Computed values

Compound	Symmetry	Case	Theory	Remark	Result	measured
orthorhombic Al1 As3 Ga3 Sb1	Amm2	-	hybrid DFT (HSE06)	-	calculated smallest direct gap 0.988 eV; hole mass (harmonic mean over directions) 0.144 m_e; shear modulus (Hill average) 42.80 GPa; Young's modulus (Hill average) 106.0 GPa; Poisson's ratio (Hill average) 0.238; Vickers hardness (empirical estimate) 6.463 GPa	-
tetragonal Mn1 P1 Pd5	P4/mmm	-	hybrid DFT (HSE06)	-	density of states within about 0.2 eV of the Fermi level 0.211 states/eV per atom; spin polarisation near the Fermi level 34.09 %; largest spin moment on one atom 4.532 μB	-
tetragonal Ag1 Cd1 Y2	P4/mmm	-	WC	-	lowest optical phonon at the zone centre (negative if imaginary) 74.78 cm⁻¹	-
orthorhombic Hg1 Mg3 S2 Se2	Pmm2	-	DFT-PBEsol	without LO-TO splitting	highest zone-center phonon 355 cm⁻¹	-
orthorhombic Au2 Te1 Y2	Amm2	-	DFT-PBEsol	-	volume 25.7 Å³ per atom	-
trigonal Mo1 V5	P$\bar{3}$m1	-	optB88-vdW	-	lowest optical phonon at the zone centre (negative if imaginary) 171.7 cm⁻¹	-
Sr2ZnO2ClBr	I4mm	-	DFT (r2SCAN)	-	formation energy -2.50 eV per atom	-
monoclinic Bi2 F1 Ga1 O4	C2/m	-	SevenNet-0 (machine-learned potential)	-	formation energy -1.57 eV per atom	-
MgS2	Pnnm	-	HISS+SOC	-	calculated band gap 3.67 eV	-
tetragonal K1 Li2 Rb1 Se2	P4mm	-	HSE06+BSE	-	refractive index at 589 nm with excitons 2.329	-
beta-beryllia	-	-	r2SCAN0	-	calculated band gap 10.35 eV	BeO (P63mc): band gap = 10.5 eV (300 K, average over anisotropy)
tetragonal Cd1 Mg1 Sc8 Zr2	I4/mmm	ε$_{biax}$ = +1.6% in the (110) plane	DFT (r2SCAN)	-	volume 24.3 Å³ per atom	-
trigonal Cd2 Hg1 Se6 Zn3	P3m1	with the lattice vectors of Cd$_{2}$HgZn$_{3}$S$_{6}$	hybrid DFT (HSE06)	-	calculated band gap 1.57 eV	-
tetragonal K1 Nb3 O10 Sr2	P4/mmm	-	r2SCAN+D3(BJ)-ATM	-	lowest optical phonon at the zone centre (negative if imaginary) -43.31 cm⁻¹; mean electronic relative permittivity 4.153; long-wavelength refractive index (mean over directions) 2.038; birefringence (extraordinary less ordinary index) -0.178	-
tetragonal Au1 Cs2 F6 Li1	I4/mmm	shear strain of +4.5% between the [110] and [001] directions	DFT-PBEsol	doubtful: two programs disagree under PBEsol	calculated band gap 1.87 eV	-
cubic Ag1 Au1	Fd$\bar{3}$m	-	hybrid DFT (HSE06)	doubtful: it includes the strain energy of another functional's geometry	formation energy -0.04 eV per atom	Ag0.5Au0.5 (alloy, Fm-3m): formation enthalpy = -0.95 kcal/mol (solid solution)